First-principles data

ωB97M-V//ωB97X-D3(BJ) gives gaseous Ni(CO)3(CNMe) (name: tricarbonyl(methyl isocyanide)nickel) an energy change on structural relaxation of the cation after vertical ionization of -0.60 eV.

ωB97M-V//ωB97X-D3(BJ) gives gaseous AsCl2Br (name: bromodichloroarsine) an energy change on structural relaxation of the cation after vertical ionization of -0.38 eV and an energy of the relaxed anion relative to the anion at the neutral geometry of -1.53 eV.

r2SCAN+rVV10 predicts that B2H6 adsorbed on hydroxylated rutile SnO2(110), with 4.7 terminal OH and 4.7 bridging OH per nm² (coverage 0.78 per nm², intact) has a net atoms-in-molecules (Bader) charge on the adsorbate of 0.00 e and an adsorption-induced change in vacuum level, ΔE_vac of 0.01 eV.

optB88-vdW//r2SCAN+rVV10 gives the reaction [C4H10O3Si]H* + RuO4 → [C4H10O3Si]RuO3(OH)* at a full inhibitor layer of butyltrihydroxysilane (bound by Si(nBu)(OH)3 → SiC4H11O3* + H*; 2.8 per nm²), less one molecule per cell, on methyl-terminated amorphous SiO₂ with residual OH (2.8 Si-CH₃ and 1.4 OH per nm²), a model of SiOCH (slab cell with a surface area of 1.45 nm²) (remark: not checked against measurements; an unconfirmed saddle; one patch of a glass that a learned potential made; the slab may have a lower form) a TS energy relative to separated reactants of 0.50 eV and an ETS − EIS, with the adsorbed state as initial state (IS) of 1.34 eV.

ωB97M-V//ωB97X-D3(BJ) gives the reactant complex of the gas-phase ligand exchange AlH(CH3)2 + AlH(CH3)2 → AlH2(CH3) + Al(CH3)3 (singlet) (remark: not checked against measurements) an enthalpy at 298 K with respect to the infinitely separated reactants of -139.2 kJ mol⁻¹.

rev-vdW-DF2 gives solid Sc(iPr-guan)3 (molecular crystal, space group P-1, 2 formula units per primitive cell) (remark: this method missed its lab check on differences between like compounds; melting and decomposition are ignored; this method overstates metal-organics' vapor pressures, on average over tenfold; this functional's sublimation energies depend on the pseudopotentials) a log10 of the 25 °C saturation vapor pressure in Pa of -8.0, a log10 of the 175 °C saturation vapor pressure in Pa of 0.6, a log10 of the 225 °C saturation vapor pressure in Pa of 2.2, a log10 of the 275 °C saturation vapor pressure in Pa of 3.6 and a subl. temp. (VP = 1 mmHg) of 494 K.

r2SCAN+rVV10 predicts that the reaction O-H* + HfCp(OMe)3 → O-Hf(OMe)3* + CpH (HfCp(OMe)3 = (cyclopentadienyl)trimethoxohafnium) on amorphous HfO₂ film surface with an areal OH density of 6.7/nm² (slab cell with a surface area of 1.19 nm²) (remark: this method missed its lab check on barriers; one patch of a glass that a learned potential made) has an ETS − EIS, with the adsorbed state as initial state (IS) of 1.24 eV and a TS energy relative to separated reactants of -1.66 eV.

scalar-relativistic r2SCAN gives an isolated Ir⁰–Ir⁰ atom pair (lowest-lying state found, unrestricted orbitals) (remark: spin-contaminated, so the true ground state's may differ) a N↑ − N↓ at 1 Å separation of 2.

rev-vdW-DF2 predicts that B–F bond scission of BF* to B* + F* over Rh(111) has a length of the breaking B-F bond in the transition state of 2.33 Å, a ν‡ (magnitude of the imaginary frequency, fixed slab) of 152 cm⁻¹, a q_ads(TS), net Bader charge of -0.14 e and a zero-point energy correction to the forward activation energy of -0.04 eV.

ωB97M-V/SMD//B3LYP-D4 with 12 explicit outer waters predicts that the aqueous half-reaction [Cu(C2H3N3)2(H2O)3]²⁺ + e⁻ ⇌ [Cu(C2H3N3)2(H2O)]⁺ + 2 H2O (ligand, in any protonation state: 1,2,4-triazole) (remark: the method's mean absolute error on like measurements is 0.19 V) has a standard electrode potential relative to the standard hydrogen electrode (SHE) of 0.19 V.

B2GP-PLYP-D3(BJ)//ωB97X-D3(BJ) gives the gas-phase dissociative electron attachment e⁻ + BH2(tBu) → BH(tBu) + H⁻ (remark: not checked against measurements) a reaction threshold energy from thermochemistry at 0 K of 3.87 eV.

HISS predicts that one Cl atom replacing one O atom in amorphous In-Ga-Zn oxide (In:Ga:Zn atomic ratio 2:1:2) (fourfold-coordinated O site, originally 1.88 Å from Zn, 2.07 Å from Ga, 2.16 and 2.34 Å from two In) (remark: a learned potential made the glass; not checked against measurements; one site in one model) has an energy of the oxygen vacancy filling reaction with half a molecule of Cl₂ (defect charge 0 unfilled and +1 filled, Fermi level at the conduction band minimum, negative if favoured) of -1.75 eV and an energy of the oxygen vacancy filling reaction with half a molecule of Cl₂ (defect charge +2 unfilled and +1 filled, Fermi level at the conduction band minimum, negative if favoured) of -1.42 eV.

r2SCAN predicts that cleavage on the (001) plane of gallium oxide (C2/m) (β-Ga2O3 structure, b < c < a, β = 104°, cleaved between atomic layers 0.71 Å apart, both surfaces O-terminated) has a tensile stress across the cleavage plane when rigidly opened by 0.15 Å of 19.0 GPa, a tensile stress across the cleavage plane when rigidly opened by 0.3 Å of 29.0 GPa, a tensile stress across the cleavage plane when rigidly opened by 0.45 Å of 33.6 GPa, a tensile stress across the cleavage plane when rigidly opened by 0.54 Å of 34.7 GPa, a tensile stress across the cleavage plane when rigidly opened by 0.6 Å of 34.0 GPa and a tensile stress across the cleavage plane when rigidly opened by 0.8 Å of 31.1 GPa.

PBE0-D3(BJ) on r2SCAN+rVV10 geometries gives one He atom in a-AlN (at the minimum-energy site of one simulation cell, centre 2.47 Å from the closest atom of the guest-free glass, closest contact He···Al = 2.49 Å) (remark: not checked against measurements; a learned potential made the glass) an energy of solution from the gas phase (negative if energetically favourable) of 0.22 eV.

PBEsol predicts that Si at the coincidence interface of Mo(110) with Ta-terminated WC-type TaN(0001) (one solute atom per 1.05 nm², matched at 15:14 surface cells, rotated by 0.4°, TaN strained by 1.4% and -0.7%) (remark: the same calculation in r2SCAN missed its lab check; an idealized interface, with no sites tried inside the TaN) has a solute-induced change in the work of separation per solute atom in the Rice-Wang model, solute on the TaN side after fracture (negative = embrittling) of 0.29 eV.

HSE06-D3//r2SCAN+rVV10 gives O₂ on the 2×1 reconstructed Ge(100) surface terminated by one Cl per dimer atom (coverage 0.78 per nm², reacted: 2 of its O on 1 Ge, inserted into a surface bond, and in the surface 1 Ge-Ge bond opened) (remark: not checked against measurements; other products may be lower) a reactive adsorption energy relative to the gas-phase molecule (negative = exothermic) of -0.96 eV.

HISS predicts that N on O's site in amorphous In-Ga-Zn oxide (In:Ga:Zn = 5:1:3) (at an O site originally bonded to Zn at 1.91 Å, Zn at 1.99 Å, In at 2.25 Å, Fermi level at the conduction band minimum, against ½N2 and ½O2) (remark: a learned potential made the glass; not checked against measurements, and a related check on crystals missed; a single hole may be bound too weakly; one site in one model) has a formation energy of the defect in the 0 charge state of 4.79 eV.

r2SCAN+rVV10 on rescaled r2SCAN geometries gives F trapped at a vacancy of Ni in NiSi (Pnma) (remark: not checked against measurements) a base-10 logarithm of the number of vacancies per host atom needed to bind half of the fluorine atoms at 100 °C of -26.2, a base-10 logarithm of the number of vacancies per host atom needed to bind half of the fluorine atoms at 400 °C of -14.6 and a base-10 logarithm of the number of vacancies per host atom needed to bind half of the fluorine atoms at 800 °C of -9.3.

r2SCAN gives diffusion of the Al self-interstitial along the coincidence interface of Al-terminated θ-CuAl2(001) with TiN(001) (surface cell ratio 1:4, misorientation 0°, ε1 = 0.3% and ε2 = 0.3% in TiN) (remark: this method missed its lab check; an idealized interface; the defect's lowest form includes an antisite, and might come apart) a [010] migration barrier of 0.29 eV, a [-100] migration barrier of 0.29 eV, a lowest-direction migration energy relative to bulk of -0.61 eV and a migration barrier in the easiest direction minus the bulk's, plus the segregation energy of -1.65 eV.

transition-state theory on rev-vdW-DF2//r2SCAN+rVV10 gives the reaction [C6H17N2Si]* + Ru(chd)(CO)3 → [C6H17N2Si]Ru(chd)(CO)2* + CO (Ru(chd)(CO)3 = tricarbonyl(1,3-cyclohexadiene)ruthenium) at a full inhibitor layer of bis(dimethylamino)dimethylsilane (bound by SiMe2(NMe2)2 → SiC6H17N2* + ½ H2; 1.9 per nm²) on clean Ru(0001) (in-plane cell area 1.57 nm², pressure of the gas 10 Pa) (remark: not checked against measurements; a spectator ligand has slipped on or left its metal; from a constrained structure, not a true saddle; the true top may be higher; with estimated vibrations) a common logarithm of the forward reaction rate coefficient (per second, from the adsorbed state) at 250 °C of -8.5.

PBEsol predicts that N at the Σ3 (112) coherent twin (symmetric tilt about [1-10]) in bcc Mo (solute coverage 1.37 atoms/nm²) (remark: the same calculation in r2SCAN missed its lab check) has a lowest segregation energy E_seg,min with respect to the most stable solute site in bulk Mo (negative if bound) of -1.44 eV.

ωB97M(2)//PBE0-D3(BJ) gives the gas-phase reaction Si(NEt2)4 + H2S → Si(NEt2)3(SH) + HNEt2 (remark: not checked against measurements) an enthalpy of reaction at 298 K of -2.5 kJ mol⁻¹.

optB88-vdW//rev-vdW-DF2 gives CO₂(ads) on Si-terminated MoSi₂(112), tetragonal phase (remark: the same calculation in rev-vdW-DF2 missed its lab check) an adsorption energy ΔE_ads (exothermic negative) of -0.83 eV and a formation energy (gas-phase references: H₂O, CH₄, H₂) of 1.04 eV.

HISS predicts that near-interfacial V_O in an amorphous SiO₂/InGaZnO₄ bilayer, both layers amorphous (at a depth of 0.1 Å in amorphous SiO₂ from interface 2, with 2 In and 1 Si nearest neighbors) (remark: one site in one model; a nearby site is lower; a lower state of another sort isn't counted; the same calculation in HSE06 missed its lab check) has an effective correlation energy U (negative for negative-U behavior), charge state +1 of -1.19 eV.